{"formula": "Cu2Al2TeS3", "sg": "C2", "xc": "HSE06 hybrid DFT", "calculated bandgap [eV]": 2.38}